Computed values

BiGeSbO6 [P312]
functional: r²SCAN
lattice thermal conductivity κa at 300 K from r2SCAN BTE calculations: 6.99 W m⁻¹ K⁻¹
κL along b at 300 K (r2SCAN, phonon BTE): 6.99 W m⁻¹ K⁻¹
c-axis lattice thermal conductivity at 300 K from the Boltzmann transport equation with r2SCAN: 4.83 W m⁻¹ K⁻¹
mean free path above which phonons carry half of the heat at 300 K (Boltzmann transport, r²SCAN): 18.0 nm
isotope-pure κph at T = 300 K, averaged over directions (BTE, r2SCAN): 6.31 W m⁻¹ K⁻¹
Γ_4ph/Γ_total of heat-carrying phonons at 300 K (r2SCAN, BTE): 9.8 %